Computed values

Q: What does r²SCAN-D4/SMD//B3LYP-D4 give for the attack of H3PO4(aq) that breaks the Si–N bond of Si(NH2)F2-NHSiH3 (a cluster representing silicon nitride) (3 additional explicit water molecules, 1 M etchant, associative mechanism) (remark: this method missed its lab check; probably overstates the barrier, as another protonated group would leave first; ωB97M-V's Si-N barriers are far below those from measured etch rates)?
A: The ΔG‡ at 25 °C (maximum rise in G from the reactants or any prior minimum) is 39.3 kJ mol⁻¹ and the log10 of the reaction rate per bond in 1/s from the Eyring equation at 25 °C with 1 M etchant is 5.9.

Task: estimate the ωB97M-V/SMD//B3LYP-D4 result for Si–Ge bond cleavage in Si(GeH3)(OH)2-GeH3 (SiGe cluster model) by HF with HCl in aqueous solution (associative route in 1 M pre-associated etchant with 3 extra explicit solvent waters, an alternative to the lowest-lying route located) (remark: this method missed its lab check; ωB97M-V's barriers for Ge and SiGe are far above those from measured etch rates).
Answer: ΔG‡ at 25 °C (maximum rise in G from the reactants or any prior minimum) 82.3 kJ mol⁻¹